First-principles data

crystal  system  functional  remark  Mo Bader charge (ground state) [e]  final-state partial charge on Mo from Bader analysis, including the charge of the core hole [e]
bare Mo(110) slab  surface Mo atom (bonded to H and 10 Mo; level with the adsorbate-free surface's top heavy atom) beside reacted Hf(MeCp)2Me(OMe) (rearranged), coverage 0.65 per nm²  r2SCAN on r2SCAN+rVV10 geometries  other products may be lower  0.12  -0.32